Computed values

- loss of one H atom from adsorbed CH3CH2CH to the Ru(10-15) surface, leaving CH3CH2C* and H*: harmonic transition-state theory on optB88-vdW//rev-vdW-DF2 (remark: the same calculation in rev-vdW-DF2 missed its lab check on barriers) log₁₀ of the forward rate constant kf (s⁻¹) at 200 °C 11.1, log₁₀ of the forward rate constant kf (s⁻¹) at 300 °C 11.4, log₁₀ of the forward rate constant kf (s⁻¹) at 400 °C 11.6, lg(k_rev/s⁻¹) at 300 °C, site-normalised, unit coverages 5.9
- dissociation of adsorbed BH3 to adsorbed BH2 and H on Rh(111) with 1.3 preadsorbed acetylacetonate ligands per nm², 1.57 nm² cell, acac: acetylacetonate: harmonic transition-state theory on r²SCAN+rVV10//rev-vdW-DF2 (remark: the same calculation in rev-vdW-DF2 missed its lab check on clean surfaces' barriers; the slab's lower magnetic state isn't used) log₁₀ of the forward rate constant kf (s⁻¹) at 200 °C 12.8, log₁₀ of the forward rate constant kf (s⁻¹) at 300 °C 13.0, log₁₀ of the forward rate constant kf (s⁻¹) at 400 °C 13.1
- loss of one O atom from adsorbed CCCHO to the Mo(111) surface, leaving CHCC* and O*: harmonic transition-state theory on RPBE//rev-vdW-DF2 log₁₀ of the forward rate constant kf (s⁻¹) at 200 °C 8.6, log₁₀ of the forward rate constant kf (s⁻¹) at 300 °C 9.4, log₁₀ of the forward rate constant kf (s⁻¹) at 400 °C 10.0, lg(k_rev/s⁻¹) at 300 °C, site-normalised, unit coverages 1.4
- reaction CHNH2* → NH2* + CH* on Mo/Si-terminated tetragonal MoSi2(110): harmonic transition-state theory on rev-vdW-DF2 (remark: this method missed its lab check on barriers) log₁₀ of the forward rate constant kf (s⁻¹) at 200 °C 8.6, log₁₀ of the forward rate constant kf (s⁻¹) at 300 °C 9.5, log₁₀ of the forward rate constant kf (s⁻¹) at 400 °C 10.1, lg(k_rev/s⁻¹) at 300 °C, site-normalised, unit coverages -3.3
- SiH2OCH3(ads) → SiHOCH3(ads) + H(ads) on Si-terminated TaSi2(10-12): harmonic transition-state theory on rev-vdW-DF2 (remark: this method missed its lab check on barriers; the surface itself rearranges) log₁₀ of the forward rate constant kf (s⁻¹) at 200 °C 10.2, log₁₀ of the forward rate constant kf (s⁻¹) at 300 °C 10.7, log₁₀ of the forward rate constant kf (s⁻¹) at 400 °C 11.1, lg(k_rev/s⁻¹) at 300 °C, site-normalised, unit coverages 8.9
- the reaction CH3CH2CH3* → CH3CH2CH2* + H* on Cu(111): harmonic transition-state theory on RPBE//rev-vdW-DF2 (remark: the reactant is unbound in this method, so this means little) log₁₀ of the forward rate constant kf (s⁻¹) at 200 °C -5.7, log₁₀ of the forward rate constant kf (s⁻¹) at 300 °C -2.7, log₁₀ of the forward rate constant kf (s⁻¹) at 400 °C -0.5
- fragmentation Ta(HF)NF2(a) → TaNF2(a) + HF(a) on (10-11)-oriented ε-TaN with nitrogen termination: harmonic transition-state theory on r²SCAN+rVV10//rev-vdW-DF2 (remark: the same calculation in rev-vdW-DF2 missed its lab check on barriers; freeing the products takes more than this barrier; a reactant or product has no intact minimum; further bonds break past the saddle) log₁₀ of the forward rate constant kf (s⁻¹) at 200 °C 11.7, log₁₀ of the forward rate constant kf (s⁻¹) at 300 °C 11.9, log₁₀ of the forward rate constant kf (s⁻¹) at 400 °C 12.1
- Al(C2H5)2I(ads) → Al(C2H5)2(ads) + I(ads) on Al-terminated Al3Ta(110): harmonic transition-state theory on r²SCAN+rVV10//rev-vdW-DF2 (remark: the same calculation in rev-vdW-DF2 missed its lab check on barriers) log₁₀ of the forward rate constant kf (s⁻¹) at 200 °C 9.2, log₁₀ of the forward rate constant kf (s⁻¹) at 300 °C 9.7, log₁₀ of the forward rate constant kf (s⁻¹) at 400 °C 10.1, lg(k_rev/s⁻¹) at 300 °C, site-normalised, unit coverages 12.2, log10 γ at 300 °C, γ = reaction probability per gas-surface collision 0.0